Calculated properties

DFT (r2SCAN) predicts that Cu (Fm-3m, No. 225) (sheared along [100] on (001), cell otherwise free to relax) has a Cu–Cu distance for the most elongated Cu–Cu neighbor pair under 11.2% shear strain of 2.742 Å and a Cu–Cu distance for the most elongated Cu–Cu neighbor pair under 12.2% shear strain of 2.773 Å.